Compound	System	Functional	Remark	Result
bare Mo(110) surface	surface Mo atom (bonded to 10 Mo, and to C and Mo of the adsorbate; level with the adsorbate-free surface's top heavy atom) beside the adsorbed product of the step Mo(CO)6 → Mo(CO)5* + CO*, surface coverage 0.89 nm⁻²	r²SCAN ΔSCF on r²SCAN+rVV10 geometries	its lab check passed, but had no case like this; the product may have lower forms	E$_{B}$(Mo 3d5/2) (E$_{F}$ = 0, calibrated to one experimental line) 227.70 eV; XPS chemical shift of Mo 3d5/2 from the substrate component -0.20 eV; Mo 3d5/2 BE shift from the substrate line (initial-state part only) -0.17 eV; relaxation contribution to the Mo 3d5/2 chemical shift with respect to the substrate peak -0.03 eV
am-InGaZnO$_{4}$ with a surface OH concentration of 6.9 per nm²	Mo atom (in HMoO3; bonded to 3 O, and to O of the surface) of the adsorbed product of the step O-MoO2Cl* + H2O → O-MoO2(OH)* + HCl (earlier: MoO2Cl2 binds at O-H and loses Cl as HCl), surface coverage 0.86 nm⁻²	PBEsol ΔSCF on r²SCAN+rVV10 geometries	its lab check passed, but had no case like this; one small patch, and a learned potential made the glass; the surface is metastable, as it has a lower form; its calibration, in a metal, may not carry over; the product may have lower forms; less sure, as electrons probably drifted into a level that the hole pulls down; functionals disagree widely; less sure for a transition metal in a compound	E$_{B}$(Mo 3d5/2) (adsorbate-free surface E$_{vac}$ = 0, calibrated to one experimental line) 236.81 eV
α-cristobalite SiO2(101) with 4.9 single silanols per nm²	Mo atom (in C2H5Cl3Mo; bonded to C and 3 Cl, and to O of the surface) of the adsorbed product of the step O-MoCl4* + BEt3 → O-MoEtCl3* + BEt2Cl (earlier: MoCl5 binds at O-H and loses Cl as HCl), coverage 0.61 per nm²	r²SCAN ΔSCF on r²SCAN+rVV10 geometries	its lab check passed, but had no case like this; its calibration, in a metal, may not carry over; the product may have lower forms; about the mean of a spin-split line; functionals disagree widely; less sure for a transition metal in a compound	E$_{B}$(Mo 3d5/2) (adsorbate-free surface E$_{vac}$ = 0, calibrated to one experimental line) 237.69 eV
Si(100)-(2×1), with one H on each dimer atom	Mo atom (in C10H24MoN3; bonded to 3 N, and to Si of the surface) of the adsorbed product of the step Si-H* + Mo(NtBu)2(NMe2)2 → Si-Mo(NtBu)2(NMe2)* + HNMe2, coverage 0.85 per nm²	HSE06 ΔSCF on r²SCAN+rVV10 geometries	its lab check passed, but had no case like this; its calibration, in a metal, may not carry over; the product may have lower forms; less sure for a transition metal in a compound	E$_{B}$(Mo 3d5/2) (adsorbate-free surface E$_{vac}$ = 0, calibrated to one experimental line) 234.98 eV
clean NiAl(110) slab	Mo atom (bonded to 5 Cl, and to Ni of the surface) of intact adsorbed MoCl5, surface coverage 1.08 nm⁻²	PBEsol ΔSCF on r²SCAN+rVV10 geometries	its lab check passed, but had no case like this; may be in another magnetic state; its calibration, in a metal, may not carry over; about the mean of a spin-split line; less sure for a transition metal in a compound	E$_{B}$(Mo 3d5/2) (E$_{F}$ = 0, calibrated to one experimental line) 228.01 eV
bare W(110) surface	Mo atom (in Cl2Mo; bonded to 2 Cl, and to 4 W of the surface) of reacted MoCl5 (split into Cl2Mo (on W) and 3 × Cl (on W)), surface coverage 0.88 nm⁻²	RPBE ΔSCF on r²SCAN+rVV10 geometries	its lab check passed, but had no case like this; its calibration, in a metal, may not carry over; other products may be lower; less sure for a transition metal in a compound	E$_{B}$(Mo 3d5/2) (E$_{F}$ = 0, calibrated to one experimental line) 227.54 eV
bare monoclinic ZrO2(-111)	Mo atom (in ClMoO2; bonded to 2 O and Cl, and to 2 O of the surface) of the adsorbed product of the step MoO2Cl2 → MoO2Cl* + Cl*, coverage 0.75 per nm²	PBEsol ΔSCF on r²SCAN+rVV10 geometries	its lab check passed, but had no case like this; its calibration, in a metal, may not carry over; the product may have lower forms; less sure, as electrons probably drifted into a level that the hole pulls down; functionals disagree widely; less sure for a transition metal in a compound	E$_{B}$(Mo 3d5/2) (adsorbate-free surface E$_{vac}$ = 0, calibrated to one experimental line) 237.46 eV
bare NiSi(010), in the setting Pnma, whose b is the shortest axis	Mo atom (in Cl3MoO; bonded to O and 3 Cl, and to Si of the surface) of reacted MoOCl4 (split into Cl3MoO (on Ni and Si) and Cl (on Si)), coverage 0.89 per nm²	PBEsol ΔSCF on r²SCAN+rVV10 geometries	its lab check passed, but had no case like this; the thin slab distorts; the surface is metastable, as it has a lower form; its calibration, in a metal, may not carry over; other products may be lower; less sure for a transition metal in a compound	E$_{B}$(Mo 3d5/2) (E$_{F}$ = 0, calibrated to one experimental line) 228.47 eV
monoclinic HfO2(010) between Mo(110) electrodes	Mo atom (bonded to 2 O at 2.15 to 2.35 Å and 6 Mo at 2.65 to 3.08 Å; in the electrode's outer plane) in a stack	PBEsol ΔSCF on r²SCAN geometries	atoms' shifts narrowly missed their lab check; one small model of the interface	E$_{B}$(Mo 3d5/2) relative to E$_{F}$, calibrated to one measured peak 228.14 eV; Mo 3d binding energy shift relative to the average peak position in the electrode interior -0.04 eV; molybdenum 3d binding energy shift excluding final-state screening, measured from the average line inside the electrode 0.17 eV; Mo 3d BE shift due to final-state effects, relative to the mean BE inside the electrode -0.21 eV
bare Co(0001) surface	Mo atom (in F5Mo; bonded to 5 F, and to Co of the surface) of reacted MoF6 (split into F5Mo (on Co) and F (on Co)), surface coverage 1.19 nm⁻²	PBEsol ΔSCF on r²SCAN+rVV10 geometries	its lab check passed, but had no case like this; its calibration, in a metal, may not carry over; other products may be lower; about the mean of a spin-split line; less sure for a transition metal in a compound	E$_{B}$(Mo 3d5/2) (E$_{F}$ = 0, calibrated to one experimental line) 229.85 eV
am-HfO$_{2}$ with a surface OH concentration of 6.7 per nm²	Mo atom (bonded to 6 F, and to O of the surface) of intact adsorbed MoF6, surface coverage 0.84 nm⁻²	r²SCAN ΔSCF on r²SCAN+rVV10 geometries	its lab check passed, but had no case like this; one small patch, and a learned potential made the glass; partly dissociated, with a bond stretched by over 18%; its calibration, in a metal, may not carry over; a bond of the surface opens; less sure, as electrons probably drifted into a level that the hole pulls down; functionals disagree widely; less sure for a transition metal in a compound	E$_{B}$(Mo 3d5/2) (adsorbate-free surface E$_{vac}$ = 0, calibrated to one experimental line) 238.97 eV
am-Al$_{2}$O$_{3}$ with a surface OH concentration of 7.2 per nm²	Mo atom (in C8H25MoN4; bonded to 4 N, and to O of the surface) of reacted Mo(NMe2)4 (turned into C8H25MoN4 (with H from the slab, on O)), surface coverage 0.90 nm⁻²	PBEsol ΔSCF on r²SCAN+rVV10 geometries	its lab check passed, but had no case like this; one small patch, and a learned potential made the glass; the surface is metastable, as it has a lower form; its calibration, in a metal, may not carry over; other products may be lower; less sure for a transition metal in a compound	E$_{B}$(Mo 3d5/2) (adsorbate-free surface E$_{vac}$ = 0, calibrated to one experimental line) 234.24 eV
bare Ir(111) surface	Mo atom (bonded to O and 4 Cl, and to 2 Ir of the surface) of intact adsorbed MoOCl4, surface coverage 0.98 nm⁻²	RPBE ΔSCF on r²SCAN+rVV10 geometries	its lab check passed, but had no case like this; partly dissociated, with a bond stretched by over 18%; its calibration, in a metal, may not carry over; at best metastable, as a reacted form is lower; less sure for a transition metal in a compound	E$_{B}$(Mo 3d5/2) (E$_{F}$ = 0, calibrated to one experimental line) 229.22 eV
Ru(0001) slab with an ordered (2×2) overlayer of O adatoms in threefold hcp positions (¼ monolayer)	Mo atom (bonded to O and 4 Cl, and to O of the surface) of intact adsorbed MoOCl4, surface coverage 0.99 nm⁻²	r²SCAN ΔSCF on r²SCAN+rVV10 geometries	its lab check passed, but had no case like this; its calibration, in a metal, may not carry over; at best metastable, as a reacted form is lower; less sure for a transition metal in a compound	E$_{B}$(Mo 3d5/2) (E$_{F}$ = 0, calibrated to one experimental line) 229.69 eV
Mo(110)/a-SiO$_{2}$/Mo(110) (+1.8 O/nm²)	Mo atom (bonded to 10 Mo at 2.59 to 3.15 Å; in the electrode's outer plane) in a stack	PBEsol ΔSCF on r²SCAN geometries	atoms' shifts narrowly missed their lab check; one small model of the interface; the stack has a lower, rebuilt form	E$_{B}$(Mo 3d5/2) relative to E$_{F}$, calibrated to one measured peak 227.89 eV; Mo 3d binding energy shift relative to the average peak position in the electrode interior -0.24 eV; molybdenum 3d binding energy shift excluding final-state screening, measured from the average line inside the electrode -0.12 eV; Mo 3d BE shift due to final-state effects, relative to the mean BE inside the electrode -0.12 eV
bare Pt(111) surface	Mo atom (in ClMoO2; bonded to 2 O and Cl, and to 2 Pt of the surface) of the adsorbed product of the step MoO2Cl2 → MoO2Cl* + Cl*, surface coverage 0.94 nm⁻²	r²SCAN ΔSCF on r²SCAN+rVV10 geometries	its lab check passed, but had no case like this; the program warned about the relaxation's electronic state; its calibration, in a metal, may not carry over; the product may have lower forms; less sure for a transition metal in a compound	E$_{B}$(Mo 3d5/2) (E$_{F}$ = 0, calibrated to one experimental line) 229.89 eV